Computed values

r2SCAN run on GaAs (F-43m) with B on 6.25% of the Ga sites (1.4×10²¹ cm⁻³), periodic array of neutral dopants, at the undoped r2SCAN lattice, no spin-orbit coupling (remark: not checked against measurements) finished: energy separation of the L valley from the lowest conduction band minimum in the undoped crystal = 0.411 eV, change in L-valley energy upon doping, measured from the conduction band edge = 0.041 eV
r2SCAN run on amorphous In-Ga-Zn oxide (In:Ga:Zn = 2:1:2), O atom (bonded to 3 In and 1 Zn; 2.59 Å from the defect) at an O vacancy holding two H (charge +2; as one H on metal and a hydroxyl; the missing O was bonded to 2 In and 2 Zn; nearest metals In at 2.2 Å, In at 2.6 Å, Zn at 2.7 Å, Zn at 3.0 Å and In at 3.8 Å) (remark: not checked against measurements; a learned potential made the glass; the structure isn't a minimum in HSE06; without the cell's charged background, about 0.2 eV higher per unit of positive charge; with the core hole its sign may differ) finished: O 1s XPS binding energy shift (initial-state approximation) referenced to the mean of all O sites in the defect-free film = 0.27 eV, initial-state ΔBE(O 1s) vs. the same atom without the defect = 0.18 eV
CCSD(T)//ωB97X-D3(BJ) run on gas-phase ion-pair formation e⁻ + Ir(OMe)2 → Ir(OMe)⁻ + OCH3⁺ (rearranged) + e⁻ (remark: not checked against measurements; a ground state's spin is unsure) finished: reaction threshold energy from thermochemistry at 0 K = 9.43 eV
transition-state theory on ωB97M-V//r²SCAN+rVV10 run on a-SiO2 with a surface OH coverage of 4.1 per nm², tetrakis(dimethylamido)hafnium adsorbed on a full inhibitor layer of trimethoxy(propyl)silane (bound by Si(nPr)(OMe)3 + H* → SiC5H13O2* + CH4O; 2.8 per nm²), 1.45 nm² supercell (remark: not checked against measurements; one patch of a glass that a learned potential made; the slab has a lower form; with estimated vibrations) finished: decadic logarithm of the molecular desorption rate constant in s⁻¹ at 150 °C = 11.3, decadic logarithm of the molecular desorption rate constant in s⁻¹ at 250 °C = 12.8
PBEsol run on tetragonal (P42/nmc) HfO2 with Ta on 3.12% of the cation sites and N on 1.56% of the anion sites, stress-free, one quasi-random Hf31TaO63N cell (remark: not checked against measurements; the tetragonal cell is distorted, and is tetragonal only on average) finished: smallest pseudocubic lattice constant = 5.052 angstrom, bpc (apc ≤ bpc ≤ cpc) = 5.081 angstrom, pseudocubic long-axis length = 5.198 angstrom
r²SCAN with HSE06 band edges run on bixbyite indium oxide, Be_In, Wyckoff position 24d, 6 O neighbors, mean distance 2.19 Å, chemical potentials referenced to the elemental phases (Δμi = 0) (remark: not checked against measurements) finished: defect formation enthalpy with the Fermi energy at midgap = 1.56 eV, thermodynamically stable charge state at EF = E_VBM + Eg/2 = 1 e
r²SCAN+rVV10 run on clean Si(001)-2×1, strained by −1.5% in its plane, neutral C atom on Si's site, 2.29 nm² supercell finished: change in the cell's outward dipole (with C in the top atomic layer, from the slab with C in the ninth atomic layer) = 0.06 e Å, change in the cell's outward dipole (with C in the second atomic layer, from the slab with C in the ninth atomic layer) = -0.01 e Å, change in the cell's outward dipole (with C in the third atomic layer (between the dimer rows), from the slab with C in the ninth atomic layer) = -0.02 e Å, change in the cell's outward dipole (with C in the third atomic layer (under a dimer row), from the slab with C in the ninth atomic layer) = -0.01 e Å, change in the cell's outward dipole (with C in the fourth atomic layer (between the dimer rows), from the slab with C in the ninth atomic layer) = -0.01 e Å, change in the cell's outward dipole (with C in the fourth atomic layer (under a dimer row), from the slab with C in the ninth atomic layer) = 0.01 e Å
PBEsol run on Cu self-diffusion along the Σ9 (111)/(-1-15)[1-10] asymmetric tilt grain boundary in fcc Cu (remark: the same calculation in r2SCAN missed its lab check; may depend on the cell's width) finished: Em^SIA along [11-2] for Cu = 1.47 eV
RPBE run on tetragonal pentatungsten trisilicide (I4/mcm), complex of one W atom on an Si site and one Si vacancy (remark: the same calculation in r2SCAN missed its lab check on diffusion in compounds; a lower path may exist) finished: basal-plane migration energy = 4.89 eV, activation enthalpy of diffusion perpendicular to c, ΔHf + ΔHm, at stoichiometry and 300 °C = 5.80 eV, migration energy Em (∥ c) = 3.26 eV, activation enthalpy for diffusion parallel to c, ΔHf + ΔHm, at stoichiometry and 300 °C = 4.18 eV, Em (∥ c) from the lowest metastable minimum on the path = 2.38 eV
r²SCAN-D4/SMD//B3LYP-D4 run on the aqueous cleavage of the Si-Sn bond of SiH2(OH)-SnH3 (a cluster model of SiGeSn) by HF2⁻, 3 further explicit waters, etchant at 1 mol/L, direct path with no adduct (remark: this method missed its lab check; in ωB97M-V/SMD it lies below a neighboring minimum, so is no barrier from that side) finished: TS3 free energy referenced to the free reactants (H transfer, 25 °C) = -23.3 kJ/mol
ωB97M-V//ωB97X-D3(BJ) run on gas-phase dissociation nHexNH2 → CH3CH2CH2CH2CH2CH2 + NH2, parent molecule: hexylamine (remark: not checked against measurements) finished: BDE at 0 K = 3.63 eV
CCSD(T)//ωB97X-D3(BJ) run on gas-phase ion-pair formation e⁻ + WO(OMe) → W(OMe)⁺ + O⁻ + e⁻ (remark: not checked against measurements) finished: reaction threshold energy from thermochemistry at 0 K = 13.40 eV
HSE06 on r²SCAN+rVV10 geometries run on Hf-doped wurtzite Al0.75Sc0.25N with Hf on 6.25% of cation sites and charge-compensating vacancies on 2.08% of cation sites, (0001) growth plane, -1% biaxial strain, disorder represented by a single quasi-random Al32Sc12Hf3N48 supercell (remark: this method missed its lab check) finished: calculated Eg (counting any defect levels) = 3.7 eV
rev-vdW-DF2 run on CH3CHOH adsorbed on the W(110) surface (remark: this method missed its lab check) finished: formation energy taking CH4(g), H2O(g) and H2(g) as reference states = 0.90 eV
rev-vdW-DF2//r²SCAN+rVV10 run on otherwise H-terminated Si(001)-(2×1), reaction GeCl4(g) → GeCl3* + Cl* (dissociative adsorption; GeCl3 goes to the Ge atom and Cl to the Si atom) at the two atoms of one dimer (bare Si and bare Ge), 2.36 nm² surface cell (remark: r2SCAN+rVV10 missed its lab check on barriers) finished: energy barrier measured from the adsorbed state = 0.06 eV, apparent barrier referenced to separated reactants = -0.37 eV, reverse activation barrier Ea(rev) = 2.50 eV, effective energy barrier (largest climb from any state to any later state on the path) = 0.06 eV
r²SCAN on r²SCAN+rVV10 geometries run on hydrogenated amorphous silicon carbonitride (SiCN:H) with 21% H (modelled as Si46N32C26H28), one Ar atom, at one cell's lowest site, centred 2.52 Å from the nearest atom of the undisturbed glass, closest contact Ar to H 2.58 Å (remark: not checked against measurements; the glass is a bond-switching model) finished: solution energy (relative to the free gas, negative if bound) = 0.06 eV
ωB97M-V//ωB97X-D3(BJ) run on gas-phase dissociative electron attachment e⁻ + BiMe2 → BiMe⁻ + CH3 (remark: not checked against measurements) finished: reaction threshold energy from thermochemistry at 0 K = 0.74 eV
transition-state theory on r²SCAN+rVV10 run on Si40C44H60 model of a-SiC:H at 42 at% H, one Ar atom (remark: not checked against measurements; the glass is a bond-switching model; uncertain by an order of magnitude or more; a real film may be far more permeable; in some cells the top is approximate, as no saddle converged) finished: median log10 gas permeability over 5 cells (mol·m⁻¹·s⁻¹·Pa⁻¹, dilute limit, 25 °C) = -52.0, median log10 gas permeability over 5 cells (mol·m⁻¹·s⁻¹·Pa⁻¹, dilute limit, 200 °C) = -38.0, median log10 gas permeability over 5 cells (mol·m⁻¹·s⁻¹·Pa⁻¹, dilute limit, 400 °C) = -30.9
r²SCAN+rVV10 run on 3R-MoS2 (R3m), Sn on Mo's site (remark: the spin is unsure) finished: N_unpaired (q = 0) = 2, N_unpaired (q = -1) = 1, N_unpaired (q = -2) = 0.0, on-site magnetic moment of Sn in the 0 charge state, integrated over the PAW sphere = 0.03 μ_B, on-site magnetic moment of Sn in the -1 charge state, integrated over the PAW sphere = 0.02 μ_B
binary-encounter-Bethe (BEB) theory on Hartree-Fock orbitals with an ωB97M-V threshold run on gaseous Nb(vinyl)F4, name: tetrafluoro(vinyl)niobium (remark: not checked against measurements; Hartree-Fock's electronic state may differ from DFT's) finished: electron-impact TICS at 12 eV = 0.110 Å², electron-impact TICS at 15 eV = 0.604 Å², electron-impact TICS at 20 eV = 1.89 Å², electron-impact TICS at 30 eV = 5.41 Å², electron-impact TICS at 50 eV = 9.06 Å², electron-impact TICS at 70 eV = 10.5 Å²
B2GP-PLYP-D3(BJ)//ωB97X-D3(BJ) run on gas-phase dissociative ionization e⁻ + Ge(CH2SiMe3)Cl3 → GeCl3 + CH2SiMe3⁺ (rearranged) + 2 e⁻ (remark: not checked against measurements) finished: reaction threshold energy from thermochemistry at 0 K = 9.93 eV
PBEsol + non-self-consistent spin-orbit coupling on rescaled r²SCAN geometries run on hexagonal osmium (P6_3/mmc), free-standing (0001) nanofilm (thickness 0.43 nm), 2-atomic-layer-thick film finished: density of states at the Fermi level = 1.05 states/(eV atom)
RPBE//rev-vdW-DF2 run on conversion of adsorbed MoO(C2H5)Cl2 and adsorbed hydrogen into adsorbed MoOCl2 and adsorbed C2H6 on Mo(110) (remark: the saddle is only one stage's, and another may be higher; DFT didn't follow the whole path) finished: Ea relative to separately adsorbed reactants = 1.34 eV
HSE06 on r²SCAN+rVV10 geometries run on a free-standing (011) film of 8 cation layers cut from non-polar orthorhombic (Pbcn) HfO2, indexed on a 4.9 × 5.7 × 5.2 Å cell, bare (remark: this method missed its lab check; the k-mesh can miss a band edge) finished: mean bulk-based ionization potential (IP) of the top and bottom surfaces = 8.77 eV
HSE06 run on beta-silicon nitride, Tc_Si, lowest formation energy configuration for each q (remark: not checked against measurements) finished: relaxation volume in charge state -1 with the Fermi level at the valence band maximum = 8.3 Å³, relaxation volume for q = -1, EF at the CBM = 6.1 Å³, formation energy shift per percent of tensile biaxial (001) strain, q = -1, at EF = EV = -147 meV/%, strain derivative of the defect formation energy for uniaxial stress along [100] (tensile strain positive), charge state -1, EF at the VBM, minimum over defect orientations = -120 meV/%, formation energy change per unit tensile strain under [100] uniaxial stress, highest value over orientations, q = -1, EF at the valence band maximum = -2 meV/%
r²SCAN+rVV10 run on (Sc_Al, V_N) defect pair at the 180° domain wall parallel to (10-10) in hexagonal wurtzite AlN, (10-10) IDB*, defect charge q = +1, sites (0.333, 0.667, 0) and (0.333, 0.667, -0.5) referred to the non-polar parent structure, wall area per defect 93 Å² finished: d_min(Sc) at the lowest-energy domain-wall site = 2.01 angstrom, Bader charge of Sc at its most stable site at the domain wall = 1.87 e, distance from Sc to its nearest bonded neighbour in the preferred domain = 2.01 angstrom, Bader charge of Sc in its preferred domain = 1.80 e
r²SCAN ΔSCF run on In-Ga-Zn oxide (amorphous, 1:1:4 metal atomic ratio), O atom (neighbours Ga at 1.85 Å (which has 4 O), Zn at 1.90 Å (4 O), Zn at 1.97 Å (4 O)), quenched, defect-free, sample ID 2 (remark: not checked against measurements; a learned potential made the glass) finished: ΔEB(O 1s) with respect to the pristine-film O average = 0.32 eV
r²SCAN-D4//ωB97X-D3(BJ) run on gas-phase reaction Al(CH3)3 + SiCl(OSiH3)3 → Al(CH3)2Cl + Si(CH3)(OSiH3)3, second reactant: a molecular model of a chloride; surface modeled: silica (remark: not checked against measurements) finished: ΔHr(T = 298 K) = -82.6 kJ/mol
PBEsol on r²SCAN+rVV10 geometries run on rock-salt MgO with 1 Be for Mg in 16 formula units, (111) film clamped to the lattice of NbN, space group Cm, pseudocubic axes a ≤ b ≤ c (remark: this method missed its lab check) finished: high-frequency dielectric constant along a = 3.28, electronic dielectric constant ε∞ along b = 3.29, ε∞ along c = 3.29
r²SCAN+rVV10 run on a (001) superlattice of anatase TiO2 and SnO2, 2 and 2 cation planes in turn, stress-free, space group Pmma (remark: not checked against measurements) finished: normalized projection of the VBM onto O atoms = 0.95, relative contribution of Ti orbitals to the CB edge = 0.98
r²SCAN+rVV10//rev-vdW-DF2 run on surface reaction SiH2Cl2_ads → SiHCl2_ads + H_ads on NiSi(111), Ni/Si termination (remark: the same calculation in rev-vdW-DF2 missed its lab check) finished: barrier height from the adsorbed reactant to the transition state = 0.16 eV, saddle-point energy with respect to the gaseous reactant = -0.26 eV
r²SCAN+rVV10 run on bare SrO-terminated tetragonal SrTiO3(001), etch step CHF3(g) → CHF2 (on 1 O and 2 Sr) + F (on 4 Sr and 1 Ti) (CHF3 breaking its C-F bond), 1.21 nm² surface cell (remark: not checked against measurements) finished: E(product) − E(separated reactants) = -3.21 eV